Computed values

crystal; symmetry; case; method; formation energy [eV/atom]
Na2GaBO4; I-4; no spin; r2SCAN meta-GGA; -2.2
BaInAs; Pnma; -; r2SCAN meta-GGA; -1.0